DFT results

Task: estimate the r2SCAN+rVV10 result for CH4 adsorbed on 4H-SiC(000-1), with one H on each top C atom (coverage 1.02 per nm², intact).
Answer: min. nonbonded d(C···H), C in adsorbate, H in surface 3.05 Å and largest change in C-H bond length on adsorption 0.001 Å